DFT results

r2SCAN run on hexagonal Pr₇Pt₃ in P6₃mc finished: resistivity rise at 300 K = 0.34 % per K, resistivity at 77 K = 61 μΩ cm, resistivity of 8nm wire along best of three axes at 300 K = 260 μΩ cm, current weighted mean free path at 300 K = 1.3 nm, Drude lifetime at 300 K = 5.4 fs, electronic thermal conductivity by Wiedemann Franz at 300 K = 2.7 W/(m K)